Computed values

| Crystal | Symmetry | Functional | Remark | Result |
|---|---|---|---|---|
| hexagonal BaAlGe (10-11) | P-6m2 | DFT-r2SCAN | on the Ge side of (10−11), nearest to Ba and Ge | barrier to splitting gaseous NH3 in r2SCAN 0.25 eV; barrier to splitting adsorbed NH3 in r2SCAN 0.92 eV; transition-state energy for splitting NH3 in r2SCAN 0.25 eV; energy of NH3's fragments side by side in r2SCAN -0.60 eV |
| orthorhombic ScHfZrAl | Pmmm | DFT-r2SCAN | - | formation energy -0.2 eV/atom |